DFT results

[r²SCAN] B2 Ti1 W1 (space group Amm2): DOS at EF with SOC = 0.18 per eV per atom, SOC-corrected cohesive energy = 6.97 eV per atom